Computed values

compound & case & method & remark & quadrupole coupling C_Q of ⁶⁷Zn [MHz] \\
\hline
InGaZnO4 in a low-density amorphous state at 5.53 g/cm³ & Zn atom (bonded to 3 O; to 4 O without the defect; 3.14 Å from the defect) at an O vacancy (charge +2; the missing O was bonded to 2 In and 1 Ga; nearest metals In at 2.4 Å, In at 2.5 Å, Ga at 2.9 Å, Ga at 3.0 Å and Zn at 3.1 Å) & HSE06 on r²SCAN geometries & such values missed their lab check; a learned potential made the glass & 52.3 \\